DFT results

crystal	case	theory	remark	result
zinc(II) oxide (ZnO)	fluorine-silver pair (FO–AgZn), charge +1, spin 1/2, about Cs symmetry, nucleus: Zn with 4 O at 1.95 to 1.99 Å, 3.06 Å from the atom with the most spin, mean of 2 alike	hybrid DFT (HSE06)	the isotropic part lacks core polarization	isotropic hyperfine coupling constant of ⁶⁷Zn -6.02 MHz; ⁶⁷Zn dipolar hyperfine coupling T (A∥ = a_iso + 2T) 0.83 MHz
near-interface Si dangling bond backed by three O, SiO2 on Si0.75Ge0.25(110) strained to Si	4.3 Å into the amorphous SiO2 from interface 2, total charge 0, reaction: Si-H + HF → Si-F + H2	RPBE	one path at one site in one model; the products have a lower arrangement; not checked against measurements	energy of the final configuration relative to an isolated uncharged passivated centre and one HF molecule in vacuum -0.50 eV